Simulation summary

formula, system, method, remark, Gibbs energy rise at 25 °C (between the two points that set ωB97M-V's barrier) [kJ/mol]
water-induced splitting of the Si–N linkage of SiF3-N(SiH3)2 (a molecular model of silicon nitride) in aqueous media, "1 additional explicit water molecule(s), neat water, associative pathway", B3LYP-D4/C-PCM, this method missed its lab check; ωB97M-V's Si-N barriers are far below those from measured etch rates, 63.1
water-induced Hf–O bond scission in aqueous Hf(OH)3-OHf(OH)3 (a molecular model of HfO2), "no additional explicit waters, 1 M etchant, hydrolysis path", B3LYP-D4/C-PCM, "this method missed its lab check; the metal has fewer neighbors than in many solids, so may react far more easily than its film; the metal may hold too few waters; ωB97M-V's barriers on metals are below measured ones; forms with a further bridge, which can be much lower, were left out", 48.0
Si–O bond rupture in Si(OH)3-OH on reaction with H3PO4 in aqueous medium, "1 extra explicit H2O, etchant concentration 1 mol/L, stepwise via adduct", B3LYP-D4/C-PCM, this method missed its lab check, 53.8
the aqueous cleavage of the Ge-O bond of Ge(SiH3)3-OH (a cluster model of SiGe) by F⁻, "3 further explicit waters, etchant at 1 mol/L, associative path", B3LYP-D4/C-PCM, "this method missed its lab check; rough, as its top isn't a saddle", 81.6
"breaking of the Al-N bond in a cluster model of AlN, Al(NH2)2(NH3)-NHAl(NH2)2(NH3), on reaction with HF in the aqueous phase", "plus 3 explicit H2O, etchant conc. 1 M, route beginning with attachment of the incoming group to the metal", B3LYP-D4/C-PCM, "this method missed its lab check; the metal has fewer neighbors than in many solids, so may react far more easily than its film; the metal may hold too few waters; ωB97M-V's barriers on metals are below measured ones; forms with a further bridge, which can be much lower, were left out", 45.4
the aqueous cleavage of the Zn-Te bond of Zn(OH)(H2O)2-TeH (a cluster model of ZnTe) by HBr, "3 further explicit waters, etchant at 1 mol/L, its parts already together, a path on which the metal first binds the new group", B3LYP-D4/C-PCM, "this method missed its lab check; the metal has fewer neighbors than in many solids, so may react far more easily than its film; the metal may hold too few waters; ωB97M-V's barriers on metals are below measured ones", 59.7
"aqueous oxidation of the Si-Ge bond in Si(GeH3)3-GeH3, a cluster model of SiGe, by peracetic acid with HF", "one-step oxidation mechanism, with 3 additional explicit waters, etchant as a preformed complex at 1 M", B3LYP-D4/C-PCM, this method missed its lab check; ωB97M-V's barriers for Ge and SiGe are far above those from measured etch rates, 120.7
aqueous-phase B–O bond scission by H2O in the B(OH)2–OSi(OH)3 cluster model of borosilicate glass, "+4 explicit H2O, pure H2O, associative", B3LYP-D4/C-PCM, this method missed its lab check, 47.6
oxidation of the Si–Si bond in the silicon cluster model SiH2(SiH3)-SiH3 by HO2⁻ in aqueous solution, "non-concerted oxidation, 1 mol dm⁻³ etchant, no further explicit water molecules", B3LYP-D4/C-PCM, this method missed its lab check; with so few waters the barrier may be far off, 14.2
"edge-site Si(OH)2-Si bond of a Si10 cluster model of H-terminated Si(100), oxidized in water by a H2O2 + HCl mixture", "nonconcerted oxidation, 3 additional explicit H₂O, 1 M preformed etchant complex", B3LYP-D4/C-PCM, this method missed its lab check, 78.5
aqueous Si-N scission with F⁻ as the etching species (Si(OH)3-N(CH3)SiH3 cluster for SiCN), "extra explicit waters: 3, etchant: 1 M, mechanism: associative", B3LYP-D4/C-PCM, this method missed its lab check; ωB97M-V's Si-N barriers are far below those from measured etch rates, 74.9
oxidation of the Ge–Ge bond in the Ge model cluster GeH(GeH3)2-GeH3 by aqueous H2O2, "oxidation in a single elementary step, 1 molar etchant, 3 more waters included explicitly", B3LYP-D4/C-PCM, this method missed its lab check; ωB97M-V's barriers for Ge and SiGe are far above those from measured etch rates, 166.7